## Bi2STeF2 (space group P3m1)
rVV10 results
compression modulus: 44 GPa

## MgScRhSn (space group F-43m)
HISS results
compression modulus: 100 GPa

## Ba₂Lu₂O₅ (space group No. 123)
DFT-PBEsol results
compression modulus: 105 GPa

## InGa₄P₂Sb₃ (space group No. 160)
PET-MAD-S 1.6 (machine-learned potential) results
compression modulus: 56 GPa